crystal  symmetry  system  functional  calculated widest gap near the Fermi level [eV]  calculated gap between filled and empty levels [eV]
Al4As3P  Amm2  Te(P) defect, 1-in-8 replacement  PBEsol  1.259  0.000